First-principles data

With DFT-LDA, we obtain for Mg3GaN (space group Pm-3m, No. 221) a bulk modulus B_0 of 80 GPa. Calculations on InGaB2Sb4 (space group Amm2, No. 38) with r²SCAN (remark: without LO-TO splitting) yield a highest phonon wavenumber at q = 0 (without LO–TO splitting) of 514 cm-1. With HSE, we obtain for Na3PO4 (space group I-42m) an atomic volume of 14 Å³/atom. Calculations on Ti5VC6 (space group P-3m1, No. 164) with GGA-PBEsol yield a bulk modulus B_0 of 277 GPa. Calculations on CsLi2VO4 (space group I-42m) with HSE yield a calculated E_gap of 4.9 eV. With r²SCAN, we obtain for HgZnS2 (space group Pna21) a lowest Γ-point phonon frequency excluding acoustic modes (imaginary reported as negative) of 29.53 cm-1. Calculations on MgHgS2 (space group P3m1, No. 156) with r²SCAN (remark: without LO-TO splitting) yield a highest phonon wavenumber at q = 0 (without LO–TO splitting) of 360 cm-1. With r²SCAN, we obtain for Be2CdZn2Te5 (space group R3m, No. 160) a calculated E_gap of 2.0 eV.